tetragonal Fe4Pt5 (301) surface (I4/mmm, tetragonal); BEEF-vdW, on RPBE's structures; ΔE_ads of O* (DFT, BEEF-vdW): 0.09 eV; BEEF-vdW adsorption energy of CO: -1.24 eV; BEEF-vdW adsorption energy difference E_ads(O) − E_ads(CO): 1.33 eV
cubic ordered Hg0.75Cd0.25Te (P-43m, cubic); r2SCAN+rVV10; bulk modulus: 43 GPa
tetragonal AgF2LiSe2Sr2 (P-4m2, tetragonal); HSE06; volume per atom: 19.8 Å³ per atom
tetragonal ClO35Pb12TcTi11 (P4mm, tetragonal); r²SCAN; mass density: 7.36 g/cc; formation energy with respect to competing phases: 40 meV per atom; crystal binding energy relative to isolated atoms: 5.62 eV/atom; DOS(EF): 0.00 per eV per atom
orthorhombic TaB (tantalum monoboride) (Cmcm, orthorhombic); PBEsol; net spin moment: 0.00 μB/atom
trigonal HgMnO6Te (P312, trigonal); r²SCAN; mass density: 7.18 g/cc; formation energy with respect to competing phases: -36 meV per atom; crystal binding energy relative to isolated atoms: 3.81 eV/atom
monoclinic As2GaNaSr3Te2 (P2_1/c, monoclinic), missing Te atom; r2SCAN+rVV10, against HSE06's band edges; donor level below the CBM: 0.26 eV; min(ET − EV, EC − ET) for the deepest defect level: 0.74 eV
alpha-manganese bismuthide (11-22) surface; r²SCAN; electron work function: 4.19 eV
tetragonal Ge2K4PbSn (I-4, tetragonal); HSE06; calculated minimum direct energy gap: 1.33 eV; calculated Eg^SOC: 1.16 eV
cubic Ag3Pt (Pm-3m, cubic); r²SCAN; net spin moment: 0.00 μB/atom
orthorhombic NbO4Sb (Pna2_1, orthorhombic); r²SCAN; mass density: 5.67 g/cc; formation energy with respect to competing phases: -32 meV per atom; crystal binding energy relative to isolated atoms: 5.69 eV/atom [experimental value: density = 5.68 g/cm³ (stibiocolumbite, calculated from unit cell, X-ray)]
Sr3Ca(O2)4 (P4/mmm); r²SCAN; mass density: 4.43 g/cc; formation energy with respect to competing phases: 42 meV per atom; crystal binding energy relative to isolated atoms: 4.56 eV/atom
SrCuP (P63/mmc); r2SCAN+rVV10; bulk modulus: 75 GPa
hexagonal C3Mo2Tc2 (P6_3/mmc, hexagonal); PBEsol; shear modulus: 236 GPa; modulus of elasticity: 583 GPa
monoclinic CaHf7S12 (C2/m, monoclinic), compare: mixture; LDA against the same mixture relaxed again; energy above the competing phase assemblage in the local-density approximation: 18 meV per atom
orthorhombic GaPd2Sn3 (011) surface (Pcca, orthorhombic); r²SCAN; surface formation energy: 0.75 J m⁻²